First-principles data

We ran PBEsol on HSE06 geometries on a Ta–Ga defect pair (Ta_Zr–Ga_Zr) in monoclinic ZrO2 in P21/c, #14 (charge +1, spin 1/2, about C1 symmetry, nucleus: Zr with 7 O at 2.04 to 2.27 Å, 2.27 Å from the atom with the most spin) (remark: a lower, rearranged state exists) and found that its ⁹¹Zr quadrupole coupling constant C_Q is -31.1 MHz and its Voronoi atomic spin population ρ is -0.012 electrons.

We ran DD-PBE0 on HSE06 geometries on N on O's site next to Sc on Hf's site in HfZrO4 in Pc (polar orthorhombic phase, Hf and Zr in alternate (001) planes, charge +1, spin 1/2, on the O site with 2 Hf and 1 Zr at a mean 2.11 Å, about C1 symmetry, nucleus: Zr with 7 O at 2.04 to 2.44 Å, 3.25 Å from the atom with the most spin) and found that its ⁹¹Zr quadrupole coupling constant C_Q is -58.1 MHz and its Voronoi atomic spin population ρ is 0.009 electrons.